According to RPBE on rescaled rev-vdW-DF2 geometries, N in a subsurface interstitial site of stepped Ru(10-15) (10 N* per cell, areal density 9.9 nm⁻², weakest-binding one moved to its minimum-energy site 2.15–4.3 Å under the surface, other N* staying adsorbed) (remark: the same calculation in rev-vdW-DF2 missed its lab check on pure metals; reference state: metastable, as a structure with two adatoms bonded lies lower) has an energy relative to N on the surface of 1.08 eV.
At the BEEF-vdW on rescaled rev-vdW-DF2 geometries level, subsurface interstitial N in the ferromagnetic Ni(111) slab (2 N* per cell, areal density 4.2 nm⁻², weakest-binding one moved to its minimum-energy site 2.15–4.3 Å under the surface, other N* staying adsorbed) (remark: the same calculation in rev-vdW-DF2 missed its lab check on pure metals) shows an energy relative to N on the surface of 0.86 eV.
At the r²SCAN+rVV10 on rescaled rev-vdW-DF2 geometries level, an interstitial N atom in the subsurface layers of the Si/Ti-terminated TiSi(210) slab (axes b < c < a, the most weakly bound atom of an adsorbed layer of 10.3 N atoms/nm² (10 per cell), with the others left on the surface, most stable site up to 2.15 Å deep) (remark: the same calculation in rev-vdW-DF2 missed its lab check on pure metals; the layer reconstructs the surface, and other reconstructions may be lower; reference state: metastable, as a structure with one of the layer's atoms under the surface lies lower) shows an energy relative to N on the surface of -0.04 eV.
According to BEEF-vdW on rescaled rev-vdW-DF2 geometries, subsurface N interstitial in Mo(100) (1.3 nitrogen atoms per nm², in the most stable of the sites lying 2.15 to 4.3 Å under the surface) (remark: the same calculation in rev-vdW-DF2 missed its lab check on pure metals; reference state: run without spin, though it may be magnetic) has an energy relative to N on the surface of 2.61 eV.